Calculations on the adjacent Nb_Mo–O_Te complex in free-standing monolayer 2H-MoTe2 with rev-vdW-DF2 (remark: not checked against measurements) yield a formation energy when neutral (from bcc Nb, O2 gas, bcc Mo and solid Te) of -2.69 eV.

With HSE06, we obtain for 2C_Se (adjacent sites, opposite Se planes) in freestanding 1L 2H-WSe2 (remark: a lower bound, as the guest's own compounds aren't counted; not checked against measurements) a formation energy when neutral (W-rich, with C from graphite) of 4.44 eV and a formation energy when neutral (Se-rich, with C from graphite) of 6.38 eV.